DFT results

rev-vdW-DF2 run on MnZrO2Br2 (No. 25) (remark: doubtful) finished: directional harmonic mean hole mass ⟨1/m_h*⟩⁻¹ = 1.673 mₑ
GFN1-xTB (tight binding) run on B6N5P (No. 8), (010) plane strained biaxially by +2%, remaining dimensions unchanged (remark: doubtful) finished: directional harmonic mean hole mass ⟨1/m_h*⟩⁻¹ = 0.587 mₑ
GFN1-xTB (tight binding) run on WMo3S8 (No. 44), (010) in-plane biaxial strain of +1% finished: directional harmonic mean hole mass ⟨1/m_h*⟩⁻¹ = 1.208 mₑ
DFT-PBE run on In5AlP6 (No. 8) finished: directional harmonic mean hole mass ⟨1/m_h*⟩⁻¹ = 0.151 mₑ
revPBE+D3 run on GaAlN2 (No. 8) finished: directional harmonic mean hole mass ⟨1/m_h*⟩⁻¹ = 0.647 mₑ
DFT-PBEsol run on Ti2Pt2AlP (No. 160) finished: directional harmonic mean hole mass ⟨1/m_h*⟩⁻¹ = 0.919 mₑ
DFT-PBE run on SnSiO4 (No. 109), uniaxial strain ε = -0.5% along [001] finished: directional harmonic mean hole mass ⟨1/m_h*⟩⁻¹ = 1.473 mₑ, ΔE vs. the undeformed cell = 0.368 meV per atom, stress along the uniaxial loading direction (positive for tension) = -2.211 GPa
RPBE run on YSi2VO8 (No. 119) finished: directional harmonic mean hole mass ⟨1/m_h*⟩⁻¹ = 2.705 mₑ